rev-vdW-DF2 run on Si2H6 adsorbed on Ni/Si-terminated NiSi(010) (axes b < a < c) (remark: an adsorbate has partly split) finished: Si–Si bond length in the adsorbate = 2.80 Å